{"formula": "orthorhombic Y2AgSe", "sg": "Cmcm", "xc": "optPBE-vdW", "calculated bandgap energy [eV]": 0.00}
{"formula": "tetragonal Y3RhZn2", "sg": "P4/mmm", "case": "Pt_Rh, 1-in-4 replacement", "xc": "r2SCAN meta-GGA", "electronic density of states near the Fermi level (within about 0.4 eV) [states/eV per atom]": 0.620}